crystal & case & theory & r$_{min}$(Li–C), charge state q = 0 [Å] & Δr(Li) from the lattice site, q = 0 [Å] & r$_{min}$(Li–C), charge state q = -1 [Å] & Δr(Li) from the lattice site, q = -1 [Å] \\
\hline
4H-silicon carbide & Li atom occupying a C lattice site, on the 2a site with 4 Si neighbours at a mean 1.89 Å & HSE06 & 1.91 & 1.68 & 2.01 & 1.47 \\